{"formula": "Ga3 K2 Na1 Te6", "sg": "C2/m, monoclinic", "xc": "DFT-LDA", "remark": "doubtful: it includes the strain energy of another functional's geometry", "NaGaTe₂–KGaTe₂ mixing energy (R3̄m endmembers as reference) [meV atom⁻¹]": 5.454}